With ΔSCF with r²SCAN, we obtain for hBN:C [C_B at (0,0), (1,1), (2,0) + C_N at (0,-1), (0,0), (1,1), strain (+1%, 0%)] a triplet energy ET of 1.16 eV.